Computed values

- Ti2AlN (space group P63/mmc), K migration by the vacancy mechanism, on Al's site, paired with a vacancy of Al: optB86b-vdW on r2SCAN geometries (remark: the same calculation in r2SCAN missed its lab check; diffusion in real samples may be far faster) E_a for diffusion, equilibrium c_v, vs. bulk Al 3.48 eV
- purple plague (space group Fm3̄m, no. 225), vacancy-mediated migration of tantalum, on Al's site, paired with a vacancy of Al, rich limits set by the pure elements or spontaneous vacancies, ignoring other compounds: RPBE on r2SCAN geometries (remark: the same calculation in r2SCAN missed its lab check; diffusion in real samples may be far faster) Au-rich activation energy for diffusion via equilibrium vacancies 1.89 eV, Al-rich activation energy for diffusion via equilibrium vacancies 2.52 eV
- divanadium nitride (space group P3̄1m, no. 162), vacancy-mediated migration of rhodium, on V's site, paired with a vacancy of V, rich limits set by the pure elements or spontaneous vacancies, ignoring other compounds: DFT (r2SCAN) (remark: this method missed its lab check; diffusion in real samples may be far faster) V-rich activation energy for diffusion via equilibrium vacancies 4.97 eV, N-rich activation energy for diffusion via equilibrium vacancies 3.33 eV
- gold (space group Fm3̄m, no. 225), vacancy-mediated migration of silver, on Au's site, paired with a vacancy of Au: DFT (r2SCAN) (remark: this method missed its lab check on differences between solutes) activation energy of diffusion with equilibrium vacancies 0.98 eV, E_a for diffusion at constant c_v 0.55 eV
- ruthenium monosilicide (space group Pm3̄m, no. 221), vacancy-mediated migration of hafnium, on Ru's site, paired with a vacancy of Ru, rich limits set by the pure elements or spontaneous vacancies, ignoring other compounds: RPBE on r2SCAN geometries (remark: the same calculation in r2SCAN missed its lab check; may not be converged with the cell's size; an upper bound; diffusion in real samples may be far faster) Ru-rich activation energy for diffusion via equilibrium vacancies 3.96 eV, Si-rich activation energy for diffusion via equilibrium vacancies 3.49 eV
- NiSi2 (space group Fm-3m), W migration by the vacancy mechanism, on Ni's site, paired with a vacancy of Ni, rich limits set by the pure elements or spontaneous vacancies, ignoring other compounds: RPBE on r2SCAN geometries (remark: the same calculation in r2SCAN missed its lab check; diffusion in real samples may be far faster) Ni-rich activation energy for diffusion via equilibrium vacancies 5.03 eV, Si-rich activation energy for diffusion via equilibrium vacancies 4.09 eV
- V2AlC (space group P63/mmc), Li migration by the vacancy mechanism, on Al's site, paired with a vacancy of Al: PBEsol on r2SCAN geometries (remark: the same calculation in r2SCAN missed its lab check; diffusion in real samples may be far faster) E_a for diffusion, equilibrium c_v, vs. bulk Al 3.90 eV
- Ti5Si3 (space group P63/mcm), Mg migration by the vacancy mechanism, on Ti's site, paired with a vacancy of Ti, rich limits set by the pure elements or spontaneous vacancies, ignoring other compounds: DFT (r2SCAN) (remark: this method missed its lab check; a structure wasn't relaxed in its final electronic state; diffusion in real samples may be far faster) Ti-rich activation energy for diffusion via equilibrium vacancies 5.60 eV, Si-rich activation energy for diffusion via equilibrium vacancies 4.30 eV
- molybdenum phosphide (space group P6̄m2, no. 187), vacancy-mediated migration of cadmium, on P's site, paired with a vacancy of P, rich limits set by the pure elements or spontaneous vacancies, ignoring other compounds: DFT (r2SCAN) (remark: this method missed its lab check; diffusion in real samples may be far faster) Mo-rich activation energy for diffusion via equilibrium vacancies 3.58 eV, P-rich activation energy for diffusion via equilibrium vacancies 4.99 eV
- molybdenum mononitride (space group Pnma, no. 62), vacancy-mediated migration of chromium, on Mo's site, paired with a vacancy of Mo, axes b < c < a, rich limits set by the pure elements or spontaneous vacancies, ignoring other compounds: optB86b-vdW on r2SCAN geometries (remark: the same calculation in r2SCAN missed its lab check; the perfect host can distort, which makes this less sure; diffusion in real samples may be far faster) Mo-rich activation energy for diffusion via equilibrium vacancies 3.54 eV, N-rich activation energy for diffusion via equilibrium vacancies 2.46 eV
- nickel monosilicide (space group Pnma, no. 62), vacancy-mediated migration of iridium, on Ni's site, paired with a vacancy of Ni, axes b < a < c, rich limits set by the pure elements or spontaneous vacancies, ignoring other compounds: RPBE on r2SCAN geometries (remark: the same calculation in r2SCAN missed its lab check; diffusion in real samples may be far faster) Ni-rich activation energy for diffusion via equilibrium vacancies 4.51 eV, Si-rich activation energy for diffusion via equilibrium vacancies 3.59 eV
- Nb₄N₃ (space group I4/mmm, no. 139), vacancy-mediated migration of gold, on Nb's site, paired with a vacancy of Nb, rich limits set by the pure elements or spontaneous vacancies, ignoring other compounds: PBEsol on r2SCAN geometries (remark: the same calculation in r2SCAN missed its lab check; diffusion in real samples may be far faster) Nb-rich activation energy for diffusion via equilibrium vacancies 5.27 eV, N-rich activation energy for diffusion via equilibrium vacancies 3.24 eV
- Ni₂Al₃ (space group P3̄m1, no. 164), vacancy-mediated migration of bismuth, starting from Bi on Ni's site and a vacancy of Ni, whose lowest pair has Bi moved to Al's site, rich limits set by the pure elements or spontaneous vacancies, ignoring other compounds: PBEsol on r2SCAN geometries (remark: the same calculation in r2SCAN missed its lab check; an upper bound; diffusion in real samples may be far faster) Ni-rich activation energy for diffusion via equilibrium vacancies 3.13 eV, Al-rich activation energy for diffusion via equilibrium vacancies 1.57 eV
- nickel monoaluminide (space group Pm3̄m, no. 221), vacancy-mediated migration of niobium, on Ni's site, paired with a vacancy of Ni, rich limits set by the pure elements or spontaneous vacancies, ignoring other compounds: DFT (r2SCAN) (remark: this method missed its lab check; an upper bound; diffusion in real samples may be far faster) Ni-rich activation energy for diffusion via equilibrium vacancies 3.72 eV, Al-rich activation energy for diffusion via equilibrium vacancies 2.66 eV
- trimolybdenum silicide (space group Pm3̄n, no. 223), vacancy-mediated migration of cobalt, on Mo's site, paired with a vacancy of Mo, rich limits set by the pure elements or spontaneous vacancies, ignoring other compounds: DFT (r2SCAN) (remark: this method missed its lab check; an upper bound; diffusion in real samples may be far faster) Mo-rich activation energy for diffusion via equilibrium vacancies 4.21 eV, Si-rich activation energy for diffusion via equilibrium vacancies 3.77 eV
- Mo3Al (space group Pm-3n), Ti migration by the vacancy mechanism, on Mo's site, paired with a vacancy of Mo, rich limits set by the pure elements or spontaneous vacancies, ignoring other compounds: DFT (r2SCAN) (remark: this method missed its lab check; an upper bound; diffusion in real samples may be far faster) Mo-rich activation energy for diffusion via equilibrium vacancies 6.81 eV, Al-rich activation energy for diffusion via equilibrium vacancies 6.46 eV